Relaxed structures from a DFT study of pyridine adsorbed on AlN(0001), with OH on three in four of the top Al atoms and H2O on the rest

They can include metastable forms and reference structures, such as a clean host or a free molecule. Learned potentials proposed many of the starting structures, and made any amorphous part.

A slab (Al48C5H29N49O12), relaxed in r2SCAN+rVV10 with the first 57 atoms held:
143
Lattice="10.7517 0 0 -5.3759 9.3113 0 0 0 32" pbc="T T F"
H 1.787 0.009 5.001
H -0.886 1.552 5
H 1.787 3.095 5.001
H 7.163 3.113 5
H 4.49 4.656 5.001
H 1.786 6.216 5.001
H 7.163 6.199 5.001
H -0.886 7.76 5.001
H 1.787 9.302 5.001
N 7.169 0.002 6.023
N 4.48 1.552 6.023
N 9.854 1.552 6.022
N 1.793 3.105 6.023
N 7.169 3.102 6.023
N -0.896 4.656 6.023
N 4.478 4.656 6.023
N -3.583 6.209 6.023
N 1.793 6.206 6.023
N -0.898 7.76 6.023
N 4.48 7.759 6.023
N -3.583 9.31 6.023
Al 3.62 0.064 6.588
Al 0.896 1.552 6.617
Al 6.199 1.552 6.587
Al 3.621 3.04 6.587
Al -1.756 3.167 6.588
Al 0.823 4.655 6.587
Al 6.272 4.655 6.618
Al -1.755 6.144 6.587
Al 3.62 6.271 6.587
Al 0.896 7.76 6.617
Al 6.199 7.759 6.587
Al 3.621 9.248 6.588
N 3.584 0 8.482
N 8.96 0 8.482
N 0.896 1.552 8.482
N 6.272 1.552 8.482
N -1.792 3.104 8.482
N 3.584 3.104 8.482
N 0.896 4.656 8.482
N 6.272 4.656 8.482
N -1.792 6.207 8.482
N 3.584 6.207 8.482
N -4.48 7.759 8.482
N 0.896 7.759 8.482
Al 1.792 0 9.071
Al 7.168 0 9.071
Al -0.896 1.552 9.071
Al 4.48 1.552 9.071
Al 1.792 3.104 9.071
Al 7.168 3.104 9.071
Al -0.896 4.656 9.071
Al 4.48 4.656 9.071
Al -3.584 6.207 9.071
Al 1.792 6.207 9.071
Al -0.896 7.759 9.071
Al 4.48 7.759 9.071
N 1.783 0.004 10.947
N 9.845 1.554 10.947
N 1.797 3.103 10.95
N -0.886 4.652 10.949
N 7.169 6.199 10.948
N 4.484 1.555 10.953
N 7.159 3.108 10.952
N 4.483 4.659 10.957
N 1.792 6.208 10.959
N -0.895 7.763 10.952
N 4.48 7.761 10.955
N 1.793 9.305 10.959
Al 3.578 0.011 11.543
Al 8.964 0 11.58
Al 0.881 1.563 11.551
Al 6.276 1.552 11.572
Al 3.59 3.107 11.579
Al 8.951 3.111 11.568
Al 0.902 4.649 11.58
Al 6.27 4.656 11.588
Al -1.788 6.197 11.553
Al 3.588 6.211 11.579
Al 6.272 7.749 11.555
Al 0.896 7.756 11.568
N 3.556 0.01 13.426
N 0.866 1.56 13.412
N 8.939 3.125 13.436
N -1.774 6.2 13.424
N -4.465 7.75 13.432
N 6.281 1.537 13.458
N 3.601 3.101 13.463
N 0.918 4.639 13.47
N 6.273 4.667 13.472
N 3.589 6.221 13.462
N 0.877 7.753 13.457
N 3.584 9.309 13.474
Al 1.758 0.014 13.952
Al -0.921 7.761 13.968
Al 1.793 9.301 14.045
Al 4.483 1.537 14.064
Al 9.828 1.579 14.069
Al 1.801 3.07 14.071
Al 7.161 3.109 14.081
Al -0.886 4.645 14.072
Al 4.481 4.669 14.086
Al -3.562 6.211 14.064
Al 1.798 6.2 14.057
Al 4.497 7.765 14.087
O 1.548 0.093 15.793
O 4.515 1.243 15.807
O 9.742 1.656 15.806
O 1.832 2.721 15.802
O 6.991 3.104 15.832
O -0.913 4.597 15.821
O 4.407 4.774 15.837
O -3.35 6.398 15.821
O 1.797 6.364 15.82
O -1.184 7.853 15.801
O 4.729 7.896 15.84
O 1.717 8.959 15.822
H 1.522 1.075 16.033
H -2.068 7.383 16.011
H 1.764 7.962 16.003
H -4.693 8.929 16.02
H -0.75 2.531 16.134
H -1.166 8.81 16.082
H 5.29 1.667 16.201
H 2.64 2.998 16.248
H -2.968 5.599 16.214
H 2.559 5.947 16.244
H 5.014 7.055 16.222
H 7.785 2.791 16.282
H 5.156 4.361 16.284
H -0.166 5.024 16.256
H 7.368 0.174 16.697
H 4.214 9.257 17.736
N 7.746 0.796 18.008
C 9.013 0.597 18.383
H 5.948 1.731 18.379
C 6.967 1.604 18.73
C 9.548 1.209 19.506
H -0.171 1.031 19.776
C 7.426 2.26 19.86
C 8.744 2.06 20.25
H 6.767 2.918 20.411
H 9.139 2.566 21.124

A slab (Al48C5H29N49O12), relaxed in r2SCAN+rVV10 with the first 57 atoms held:
143
Lattice="10.7517 0 0 -5.3759 9.3113 0 0 0 32" pbc="T T F"
H 1.787 0.009 5.001
H -0.886 1.552 5
H 1.787 3.095 5.001
H 7.163 3.113 5
H 4.49 4.656 5.001
H 1.786 6.216 5.001
H 7.163 6.199 5.001
H -0.886 7.76 5.001
H 1.787 9.302 5.001
N 7.169 0.002 6.023
N 4.48 1.552 6.023
N 9.854 1.552 6.022
N 1.793 3.105 6.023
N 7.169 3.102 6.023
N -0.896 4.656 6.023
N 4.478 4.656 6.023
N -3.583 6.209 6.023
N 1.793 6.206 6.023
N -0.898 7.76 6.023
N 4.48 7.759 6.023
N -3.583 9.31 6.023
Al 3.62 0.064 6.588
Al 0.896 1.552 6.617
Al 6.199 1.552 6.587
Al 3.621 3.04 6.587
Al -1.756 3.167 6.588
Al 0.823 4.655 6.587
Al 6.272 4.655 6.618
Al -1.755 6.144 6.587
Al 3.62 6.271 6.587
Al 0.896 7.76 6.617
Al 6.199 7.759 6.587
Al 3.621 9.248 6.588
N 3.584 0 8.482
N 8.96 0 8.482
N 0.896 1.552 8.482
N 6.272 1.552 8.482
N -1.792 3.104 8.482
N 3.584 3.104 8.482
N 0.896 4.656 8.482
N 6.272 4.656 8.482
N -1.792 6.207 8.482
N 3.584 6.207 8.482
N -4.48 7.759 8.482
N 0.896 7.759 8.482
Al 1.792 0 9.071
Al 7.168 0 9.071
Al -0.896 1.552 9.071
Al 4.48 1.552 9.071
Al 1.792 3.104 9.071
Al 7.168 3.104 9.071
Al -0.896 4.656 9.071
Al 4.48 4.656 9.071
Al -3.584 6.207 9.071
Al 1.792 6.207 9.071
Al -0.896 7.759 9.071
Al 4.48 7.759 9.071
N 1.784 0.004 10.947
N 9.846 1.553 10.947
N -0.885 4.652 10.95
N 7.17 6.198 10.948
N 4.485 1.555 10.953
N 1.798 3.103 10.95
N 7.16 3.108 10.952
N 4.484 4.659 10.957
N 1.792 6.209 10.959
N -0.894 7.763 10.953
N 4.48 7.761 10.955
N 1.794 9.305 10.959
Al 3.579 0.01 11.542
Al 0.883 1.563 11.55
Al 8.964 -0.001 11.581
Al 6.277 1.551 11.573
Al 3.591 3.106 11.579
Al 8.952 3.11 11.568
Al 0.903 4.65 11.581
Al 6.271 4.656 11.588
Al -1.787 6.196 11.553
Al 3.588 6.21 11.578
Al 6.273 7.749 11.553
Al 0.897 7.756 11.57
N 3.557 0.009 13.425
N 0.868 1.559 13.411
N 8.941 3.124 13.437
N -1.772 6.2 13.424
N -4.463 7.749 13.431
N 6.282 1.537 13.459
N 3.603 3.099 13.463
N 0.92 4.639 13.472
N 6.275 4.667 13.471
N 3.59 6.219 13.461
N 0.879 7.755 13.46
N 3.586 9.307 13.474
Al 1.76 0.014 13.95
Al -0.92 7.761 13.969
Al 1.795 9.302 14.049
Al 4.484 1.536 14.065
Al 9.832 1.578 14.067
Al 1.803 3.069 14.071
Al 7.162 3.108 14.081
Al -0.885 4.644 14.073
Al 4.483 4.667 14.085
Al -3.56 6.21 14.063
Al 1.8 6.2 14.059
Al 4.499 7.762 14.083
O 1.552 0.091 15.792
O 4.508 1.23 15.806
O 9.752 1.648 15.805
O 1.832 2.72 15.802
O 6.999 3.103 15.832
O -0.914 4.598 15.822
O 4.411 4.77 15.837
O -3.351 6.396 15.82
O 1.8 6.37 15.821
O -1.181 7.856 15.801
O 4.735 7.878 15.836
O 1.724 8.97 15.831
H 1.524 1.073 16.033
H -2.063 7.389 16.013
H 1.766 7.974 16.012
H -4.686 8.927 16.02
H -0.733 2.517 16.14
H -1.163 8.816 16.077
H 5.279 1.642 16.217
H -2.963 5.599 16.211
H 2.561 5.952 16.248
H 5.027 7.034 16.207
H 7.799 2.801 16.279
H 2.637 3 16.252
H 5.162 4.356 16.281
H -0.17 5.027 16.259
H 7.395 0.186 16.699
H 4.205 9.069 17.676
N 7.843 0.795 18.001
C 9.099 0.476 18.33
H 6.173 1.928 18.414
C 7.185 1.697 18.73
C 9.742 1.053 19.414
H 0.01 0.775 19.646
C 7.759 2.33 19.821
C 9.064 2.001 20.166
H 7.196 3.067 20.378
H -1.206 2.483 21.008

A slab (Al48C5H29N49O12), relaxed in r2SCAN+rVV10 with the first 57 atoms held:
143
Lattice="10.7517 0 0 -5.3759 9.3113 0 0 0 32" pbc="T T F"
H 1.787 0.009 5.001
H -0.886 1.552 5
H 1.787 3.095 5.001
H 7.163 3.113 5
H 4.49 4.656 5.001
H 1.786 6.216 5.001
H 7.163 6.199 5.001
H -0.886 7.76 5.001
H 1.787 9.302 5.001
N 7.169 0.002 6.023
N 4.48 1.552 6.023
N 9.854 1.552 6.022
N 1.793 3.105 6.023
N 7.169 3.102 6.023
N -0.896 4.656 6.023
N 4.478 4.656 6.023
N -3.583 6.209 6.023
N 1.793 6.206 6.023
N -0.898 7.76 6.023
N 4.48 7.759 6.023
N -3.583 9.31 6.023
Al 3.62 0.064 6.588
Al 0.896 1.552 6.617
Al 6.199 1.552 6.587
Al 3.621 3.04 6.587
Al -1.756 3.167 6.588
Al 0.823 4.655 6.587
Al 6.272 4.655 6.618
Al -1.755 6.144 6.587
Al 3.62 6.271 6.587
Al 0.896 7.76 6.617
Al 6.199 7.759 6.587
Al 3.621 9.248 6.588
N 3.584 0 8.482
N 8.96 0 8.482
N 0.896 1.552 8.482
N 6.272 1.552 8.482
N -1.792 3.104 8.482
N 3.584 3.104 8.482
N 0.896 4.656 8.482
N 6.272 4.656 8.482
N -1.792 6.207 8.482
N 3.584 6.207 8.482
N -4.48 7.759 8.482
N 0.896 7.759 8.482
Al 1.792 0 9.071
Al 7.168 0 9.071
Al -0.896 1.552 9.071
Al 4.48 1.552 9.071
Al 1.792 3.104 9.071
Al 7.168 3.104 9.071
Al -0.896 4.656 9.071
Al 4.48 4.656 9.071
Al -3.584 6.207 9.071
Al 1.792 6.207 9.071
Al -0.896 7.759 9.071
Al 4.48 7.759 9.071
N 1.783 0.006 10.946
N 9.849 1.556 10.944
N 7.172 6.197 10.944
N 4.484 7.756 10.945
N 4.482 1.557 10.958
N 1.798 3.106 10.959
N 7.163 3.108 10.95
N -0.883 4.65 10.954
N 4.481 4.652 10.958
N 1.786 6.211 10.96
N -0.896 7.763 10.955
N 1.79 9.305 10.956
Al 3.575 0.01 11.547
Al 6.276 7.748 11.548
Al 0.883 1.564 11.557
Al 6.276 1.556 11.567
Al 3.586 3.104 11.6
Al 8.954 3.11 11.572
Al 0.904 4.652 11.597
Al 6.271 4.655 11.583
Al -1.787 6.194 11.555
Al 3.586 6.208 11.566
Al 0.893 7.758 11.572
Al 3.593 9.307 11.554
N 3.551 0.006 13.429
N 0.862 1.557 13.421
N 8.944 3.118 13.445
N -1.773 6.193 13.425
N 3.586 6.22 13.436
N -4.46 7.743 13.421
N 3.592 9.297 13.428
N 6.287 1.543 13.452
N 3.596 3.093 13.502
N 0.923 4.652 13.497
N 6.275 4.665 13.46
N 0.873 7.769 13.473
Al 1.753 0.006 13.96
Al -0.93 7.757 13.975
Al 1.809 9.309 14
Al 4.491 1.522 14.078
Al 9.82 1.56 14.052
Al 1.786 3.07 14.113
Al 7.159 3.115 14.086
Al -0.888 4.641 14.089
Al 4.484 4.681 14.08
Al -3.564 6.206 14.064
Al 1.809 6.22 14.068
Al 4.503 7.755 14.055
O 1.521 0.082 15.792
O 4.591 1.117 15.792
O 9.535 1.454 15.786
O 1.632 2.652 15.807
O 6.939 3.151 15.829
O -0.967 4.559 15.833
O 4.43 4.933 15.808
O -3.344 6.402 15.818
O 1.891 6.466 15.823
O -1.183 7.807 15.802
O 4.698 7.889 15.808
O 2.021 9.068 15.835
H 1.474 1.079 16.021
H -2.076 7.328 16.003
H 2.043 8.059 16.019
H -4.709 8.9 16.024
H 8.252 0.172 16.117
H -1.156 8.763 16.09
H 5.335 1.55 16.231
H -3.023 5.583 16.222
H 2.662 6.013 16.202
H 4.909 7.027 16.195
H -0.882 2.223 16.265
H 7.706 2.859 16.33
H 5.068 4.428 16.326
H -0.259 4.993 16.32
H 1.9 3.17 16.594
H 3.656 2.063 17.881
N 2.648 3.833 18.156
C 3.722 3.056 18.315
H 1.813 5.684 18.491
C 2.698 5.074 18.642
C 4.882 3.484 18.946
H 5.731 2.817 19.034
C 3.815 5.595 19.282
C 4.933 4.784 19.43
H 3.81 6.616 19.64
H 5.828 5.162 19.91

A slab (Al48C5H29N49O12), relaxed in r2SCAN+rVV10 with the first 57 atoms held:
143
Lattice="10.7517 0 0 -5.3759 9.3113 0 0 0 32" pbc="T T F"
H 1.787 0.009 5.001
H -0.886 1.552 5
H 1.787 3.095 5.001
H 7.163 3.113 5
H 4.49 4.656 5.001
H 1.786 6.216 5.001
H 7.163 6.199 5.001
H -0.886 7.76 5.001
H 1.787 9.302 5.001
N 7.169 0.002 6.023
N 4.48 1.552 6.023
N 9.854 1.552 6.022
N 1.793 3.105 6.023
N 7.169 3.102 6.023
N -0.896 4.656 6.023
N 4.478 4.656 6.023
N -3.583 6.209 6.023
N 1.793 6.206 6.023
N -0.898 7.76 6.023
N 4.48 7.759 6.023
N -3.583 9.31 6.023
Al 3.62 0.064 6.588
Al 0.896 1.552 6.617
Al 6.199 1.552 6.587
Al 3.621 3.04 6.587
Al -1.756 3.167 6.588
Al 0.823 4.655 6.587
Al 6.272 4.655 6.618
Al -1.755 6.144 6.587
Al 3.62 6.271 6.587
Al 0.896 7.76 6.617
Al 6.199 7.759 6.587
Al 3.621 9.248 6.588
N 3.584 0 8.482
N 8.96 0 8.482
N 0.896 1.552 8.482
N 6.272 1.552 8.482
N -1.792 3.104 8.482
N 3.584 3.104 8.482
N 0.896 4.656 8.482
N 6.272 4.656 8.482
N -1.792 6.207 8.482
N 3.584 6.207 8.482
N -4.48 7.759 8.482
N 0.896 7.759 8.482
Al 1.792 0 9.071
Al 7.168 0 9.071
Al -0.896 1.552 9.071
Al 4.48 1.552 9.071
Al 1.792 3.104 9.071
Al 7.168 3.104 9.071
Al -0.896 4.656 9.071
Al 4.48 4.656 9.071
Al -3.584 6.207 9.071
Al 1.792 6.207 9.071
Al -0.896 7.759 9.071
Al 4.48 7.759 9.071
N 1.783 0.006 10.946
N 9.848 1.557 10.944
N 7.171 6.197 10.944
N 4.484 7.756 10.944
N 4.481 1.557 10.958
N 1.798 3.106 10.959
N 7.163 3.108 10.95
N -0.883 4.651 10.954
N 4.481 4.652 10.959
N 1.786 6.211 10.96
N -0.896 7.763 10.955
N 1.79 9.306 10.956
Al 3.575 0.011 11.547
Al 6.276 7.748 11.548
Al 0.882 1.564 11.556
Al 6.275 1.557 11.568
Al 3.586 3.105 11.601
Al 8.954 3.111 11.572
Al 0.904 4.652 11.597
Al 6.271 4.656 11.583
Al -1.788 6.194 11.555
Al 3.586 6.208 11.566
Al 0.892 7.758 11.571
Al 3.592 9.308 11.554
N 3.55 0.007 13.429
N 0.861 1.557 13.42
N 8.944 3.119 13.446
N -1.773 6.194 13.425
N 3.585 6.222 13.435
N -4.461 7.743 13.421
N 3.591 9.298 13.428
N 6.285 1.543 13.453
N 3.595 3.094 13.503
N 0.922 4.652 13.497
N 6.274 4.666 13.461
N 0.872 7.77 13.472
Al 1.753 0.006 13.96
Al -0.93 7.758 13.976
Al 1.809 9.31 13.999
Al 4.49 1.524 14.08
Al 9.82 1.561 14.052
Al 1.786 3.07 14.113
Al 7.158 3.115 14.087
Al -0.889 4.642 14.088
Al 4.483 4.682 14.08
Al -3.565 6.207 14.064
Al 1.809 6.22 14.066
Al 4.502 7.756 14.055
O 1.523 0.082 15.791
O 4.589 1.125 15.796
O 9.532 1.457 15.786
O 1.633 2.644 15.806
O 6.941 3.152 15.83
O -0.962 4.565 15.833
O 4.428 4.937 15.808
O -3.343 6.403 15.818
O 1.888 6.47 15.821
O -1.183 7.812 15.803
O 4.695 7.891 15.807
O 2.018 9.067 15.834
H 1.48 1.083 16.017
H -2.074 7.334 16.004
H 2.038 8.058 16.016
H -4.706 8.903 16.025
H 8.251 0.168 16.117
H -1.157 8.769 16.09
H 5.341 1.55 16.228
H -3.017 5.585 16.221
H 2.658 6.019 16.203
H 4.903 7.028 16.196
H -0.877 2.221 16.266
H 7.707 2.848 16.326
H 5.072 4.438 16.323
H -0.253 5.004 16.312
H 1.897 3.153 16.602
H 3.789 2.208 17.905
N 2.588 3.857 18.145
C 3.737 3.204 18.335
H 1.545 5.606 18.448
C 2.487 5.098 18.624
C 4.826 3.76 18.991
H 5.74 3.192 19.105
C 3.525 5.743 19.284
C 4.72 5.061 19.466
H 3.398 6.759 19.634
H 5.557 5.537 19.963
